Calculated properties

* La2YFe3Si6 in C2/m: DFT (PBEsol) (remark: without LO-TO splitting) highest optical phonon frequency at Γ 388 cm⁻¹
* Hf3VN4 in P-6m2: DFT (r2SCAN) room-temperature resistivity 95.4 micro-ohm cm
* HfZr2Au in P4/mmm: DFT (LDA) density of states within about 0.2 eV of the Fermi energy 0.725 states/eV per atom, average Fermi velocity 2.848 10⁵ m/s
* Sc4GeSe2Te in P2/m: DFT (PBEsol) Debye temperature from elastic constants 362.8 K
* LaPbO2Br in I4mm, +2% biaxial strain in the (001) plane, other dimensions held: DFT (r2SCAN) softest optical mode frequency at q = 0 (negative if unstable) 53.30 cm⁻¹, mean high-frequency relative permittivity 4.419, n_avg (long-wavelength limit, mean over directions) 2.102, birefringence n∥ − n⊥ relative to the optic axis -0.135
* TiAs2S6 in R3, under biaxial strain of -0.75% in the (0001) plane: r²SCAN+D3(BJ) softest optical mode frequency at q = 0 (negative if unstable) 100.3 cm⁻¹
* CaLaAuIn in F-43m: AM05 (remark: without LO-TO splitting) highest optical phonon frequency at Γ 174 cm⁻¹
* Cu10InSn in C2/m: HSE12s density of states within about 0.4 eV of the Fermi energy 0.210 states/eV per atom